HSE06+D3 run on rhombohedral SbGaSSe2 (No. 160) finished: computed direct gap E_g,dir = 1.400 eV
GGA-PBEsol run on tetragonal RbK2TeH (No. 123) finished: bulk modulus B = 16 GPa
HSE06 hybrid DFT run on monoclinic Ta2Nb2AsP3 (No. 8) finished: ΔE_f = -1.1 eV per atom
r2SCAN meta-GGA run on orthorhombic Au3SeF2 (No. 71) finished: volume = 18 Å3/atom
HISS run on tetragonal lanthanum tin lead oxide La2SnPbO2 (No. 99) finished: computed bandgap energy = 0.0 eV
HSE06 hybrid DFT run on tetragonal Ca2La4In2SO (No. 139) (remark: doubtful: the cell and its end members may not have kept one structure) finished: mixing energy relative to CaLa2InO and CaLa2InS in the P4/mmm structure = -3.493 meV/atom
GGA-PBEsol run on tetragonal Zr-Pt-Ag-Au compound Zr8Pt2AgAu (No. 139) finished: average DOS within approximately ±0.4 eV of the Fermi level = 0.652 states/eV per atom, isotropic shear modulus μ (Hill approximation) = 52.10 GPa, aggregate Young's modulus Y (VRH) = 138.7 GPa, Γ-point frequency of the computational cell's topmost phonon branch = 230.9 cm^-1, mixing energy relative to Zr4PtAg and Zr4PtAu in the P4/mmm structure = -1.195 meV/atom, Poisson's ratio (Hill) = 0.331
PET-MAD-S 1.6 (machine-learned potential) run on tetragonal yttrium rhodium phosphide YRh4P3 (No. 123) finished: ΔE_f = -1.1 eV per atom
r2SCAN+SOC run on rhombohedral In4As3Sb (No. 160), -1.5% biaxial strain in the (0001) plane finished: volume = 29 Å3/atom
r2SCAN meta-GGA run on orthorhombic Ca4NBiTe (No. 63) finished: ΔE_f = -1.4 eV per atom
r2SCAN meta-GGA run on orthorhombic Al5P3As2 (No. 44) finished: ρ = 2.924 g/cm3, mean nearest-neighbor separation = 2.387 Å, a = 3.931 Å, b-axis length = 19.66 Å, lattice constant c = 5.552 Å, ⟨d_NN⟩ (Al site, 4-fold coordination) = 2.407 Å
DFT-LDA run on monoclinic sodium lithium tin oxide Na2Li2SnO4 (No. 12) finished: computed direct gap E_g,dir = 2.172 eV